Mg3Hg2Se5 (I-4m2) | r2SCAN's bands fitted to HSE06's (with spin-orbit coupling) | Eg of the adopted band structure in HSE06 with spin-orbit interaction: 1.35 eV
Cd3Ru2O9 (P-1) | HSE06, on the structure from r2SCAN, of the electrons alone, at long wavelengths | index of refraction calculated with HSE06: 2.392 | Δn (HSE06): 0.324
Zr2Ni6Cu (100) (C2/m), no spin | r2SCAN | work function φ: 4.0 eV
GeSi3O8 (Immm) | r2SCAN, quasi-harmonic to first order | r²SCAN orientation-averaged coefficient of linear thermal expansion at 300 K: 4.8 10⁻⁶/K | r2SCAN average linear TEC in the range 300–1000 K: 6.7 10⁻⁶/K | mode-averaged Grüneisen parameter at 300 K calculated with the r²SCAN functional: 1.34 | r2SCAN thermal pressure coefficient at 300 K: 3.96 MPa/K | linear thermal expansion coefficient along the a axis at 300 K (r2SCAN): 1.6 10⁻⁶/K | axial thermal expansivity along b at T = 300 K from r²SCAN: 7.3 10⁻⁶/K